{"formula": "Ga3AlN3P", "sg": "Pm", "case": "neutral N interstitial, 32-atom cell", "xc": "DFT (LDA)", "remark": "doubtful", "net spin magnetic moment per cell [Bohr magnetons]": 0.480, "largest local spin magnetic moment μ_spin [Bohr magnetons]": 0.071}
{"formula": "NbTiAlO6", "sg": "Cc", "case": "Ge_Al, 1-in-4 replacement", "xc": "DFT (r2SCAN)", "ΔE_sub [eV]": 4.5}
{"formula": "AgLaBaS3", "sg": "Cmcm", "case": "Br_S (5-fold site), 1-in-18 replacement", "xc": "hybrid DFT (HSE06)", "calculated maximum gap around the Fermi energy [eV]": 2.550, "calculated energy gap between occupied and unoccupied states [eV]": 0.000}
{"formula": "AlCoMn2", "sg": "F-43m", "case": "Ag_Mn (next to 4 Al and 4 Mn), Ag doping level: 12.5%", "xc": "PBEsol+DMFT", "maximum PM-phase persistent d-shell moment [Bohr magnetons]": 3.345, "highest instantaneous on-site magnetic moment of the d electrons [Bohr magnetons]": 3.550}
{"formula": "Ga4In3P7", "sg": "R3m", "case": "Si_P (site 4 of 7), Si doping level: 14.3%", "xc": "DFT (PBEsol)", "calculated energy gap between occupied and unoccupied states [eV]": 0.000}
{"formula": "VAl2O5 (001) surface", "sg": "Cmcm", "case": "film thickness 14.3 Å", "xc": "DFT (PBEsol)", "electron work function [eV]": 5.1}
{"formula": "MnSrCs2Br6 (10-10) surface", "sg": "P-3m1", "case": "film thickness 13.3 Å", "xc": "HISS", "largest local spin magnetic moment μ_spin [Bohr magnetons]": 4.705}
{"formula": "AlGa3La", "sg": "I4mm", "case": "Al_i^{0}, 25-atom supercell, elemental reference states", "xc": "DFT (PBEsol)", "defect formation enthalpy ΔH_f [eV]": 3.0}
{"formula": "Mg4SiGeO8", "sg": "Pmc2_1", "xc": "BLYP+D3(BJ)", "calculated energy gap [eV]": 4.3}
{"formula": "RhY2Si2", "case": "(100) film, ≈13-Å-thick layer with the outermost Y substituted by La, indices in the ordered crystal's lattice basis", "xc": "DFT (r2SCAN)", "density of electronic states g(E) within roughly 0.2 eV on either side of the Fermi level [states/eV per atom]": 0.601}
{"formula": "Sr2Pd4PSb3", "sg": "P-4m2", "case": "Cd substituting for Sb (4-fold site), 1 in 12", "xc": "DFT (r2SCAN)", "unit-cell parameter a [Å]": 4.607, "lattice parameter c [Å]": 10.46, "⟨d⟩ from the doped site to its 4 NNs [Å]": 2.614, "change in cell volume per atom [%]": -0.280}
{"formula": "SnAl5Ba5", "sg": "P-6m2", "case": "Bi_Sn, 1-in-4 replacement", "xc": "OFR2", "density of electronic states g(E) within roughly 0.4 eV on either side of the Fermi level [states/eV per atom]": 0.385}